Calculated properties

Crystal  Space group  Functional  net magnetic moment μ [Bohr magnetons per atom]
Fe4Ni5Al10 intermetallic  I4/m, tetragonal  r²SCAN  0.00